the gas-phase reaction WOF4(py) → WOF4 + pyridine (py: pyridine) was studied in r2SCAN-D4//PBE0-D3(BJ) (remark: this method missed its lab check), where its bond strength as the dissociation enthalpy at T = 298 K equals 110.0 kJ/mol.

the gas-phase reaction SnEtCl3 → SnEtCl2 + Cl was studied in ωB97M(2)//PBE0-D3(BJ), where its bond strength as the dissociation enthalpy at T = 298 K equals 369.6 kJ/mol.